Simulation summary

formula; symmetry; theory; result
(C6H8N2)(C6I2F4); P-1; r2SCAN+rVV10; "average Bader volume of C 9.3 Å^3; average Bader volume of H 6.6 Å^3; average Bader volume of N 15.2 Å^3; average Bader volume of I 41.6 Å^3; average Bader volume of F 14.8 Å^3"
Ta3WTe2S6; Imm2; r2SCAN+rVV10; DOS at the Fermi level (SOC included) 0.47 per eV per atom
FeIn2O4; I4_1/amd; r2SCAN+U; "average Bader volume of Fe 12.7 Å^3; average Bader volume of In 11.4 Å^3; average Bader volume of O 13.8 Å^3"
C2Nb4SZn; P-6m2; DFT-r2SCAN; "sulfur 3p occupation number per atom 4.5; E_F-referenced center of mass of the occupied S 3p partial DOS -6.02 eV"
Br8Cd2MnNa; P2/m; r2SCAN+U+rVV10; "nearest-neighbour Mn–Br distance 2.49 Å; nearest-neighbour Cd–Br distance 2.71 Å; nearest-neighbour Na–Br distance 2.83 Å"
MoO8RbS2; P-3; r2SCAN+SOC; μ₀M_spin 0.20 T
Nb3VTe6; P6322; r2SCAN+rVV10; "tellurium 5p occupation number per atom 4.2; E_F-referenced center of mass of the occupied Te 5p partial DOS -3.67 eV"
K4Mo2O6S2·3H2O; C2/c; DFT-r2SCAN; "m*_h,a 12 m_e; b-axis hole mass m_h,b 15 m_e"